GGA-PBEsol predicts that neutral Se on the Cu site (SeCu) in orthorhombic CuSe$_2$ (24-atom host supercell, Se-rich regime) has a formation energy of 1.13 eV.
LDA predicts that NbC [F$\bar{4}$3m] has a density of states within about 0.2 eV of the Fermi level of 0.505 states/eV per atom and a mean Fermi velocity of 5.293 10⁵ m/s.
GGA-PBE gives the (100) surface of Co2AgCu4 [C2/m] (5.3 Å film) a mean distance to the nearest neighbour of 2.475 Å, a distance between the film's outermost nuclei of 4.581 Å and a shortest distance between two atoms of 2.243 Å.
GGA-PBEsol predicts that a sheet of BiSbSe2Te [R3m] (1 layer) has an electron affinity of 4.76 eV.
PBE0 gives In2GaAlN4 [P3m1] a calculated widest gap near the Fermi level of 2.329 eV and a calculated gap between filled and empty levels of 2.329 eV.
PET-OMat-S (machine-learned potential) predicts that Mg6SeSTe4 [Cm] has a formation energy of -0.94 eV/atom.
GGA-PBEsol gives As-site P (PAs) in Rh$_4$SbAs [R$\bar{3}$m] (14.3% P-doped) a lattice constant a of 4.109 Å, a lattice constant c of 20.15 Å, a mean distance from the doped site to its 8 nearest neighbours of 2.409 Å and a change in volume per atom of -0.631 %.
HSE predicts that TaVO$_5$ [P2$_1$/m] has a calculated smallest direct gap of 3.267 eV.
LDA gives Pd$_3$PtS$_4$ [Fmmm] (remark: doubtful: it includes the strain energy of another functional's geometry) an energy of mixing from PtS and PdS in the P42/mmc structure of -0.647 meV/atom.
PET-OMat-S (machine-learned potential) predicts that neutral Li in an interstitial position ($\mathrm{Li_{i}}$) in pyrochlore La$_2$Ti$_2$O$_7$ [Fd$\bar{3}$m] (44-atom cell, μ$_i$ = μ$_i$(pure element)) has a formation energy of -0.78 eV.
GGA-PBEsol predicts that a slab model of the (100) surface of VO$_2$ (thickness: approx. 9 Å) has a work function of 5.87 eV.
LDA gives a neutral N vacancy (VN) (next to 6 Ti) in HfTi$_2$N$_3$ [P$\bar{3}$m1] (24-atom cell, μ$_i$ = μ$_i$(pure element)) (remark: doubtful: it includes the strain energy of another functional's geometry) a formation energy of 4.01 eV.
LDA predicts that InAl5 [C2/m] has a calculated band gap of 0.00 eV.
GGA-PBE predicts that Ag$_2$PbSnSe$_4$ [C2] has a lattice constant a of 8.837 Å, a lattice constant b of 12.87 Å, a lattice constant c of 6.250 Å, a density of 5.666 g/cm³, a mean distance to the nearest neighbour of 2.670 Å and a mean distance from Sn to its 4 nearest neighbours of 2.599 Å.
r²SCAN+rVV10 gives Y$_2$Sc$_2$InN$_5$(110) [I4/mmm] (thickness t = 7.1 Å) an ionization energy of 3.62 eV.
GGA-PBEsol gives C14 ZrMn$_2$(10$\bar{1}$0) (thickness t = 4.2 Å) a density of states within about 0.2 eV of the Fermi level of 1.387 states/eV per atom, a spin polarisation near the Fermi level of -7.42 % and a largest spin moment on one atom of 3.145 μB.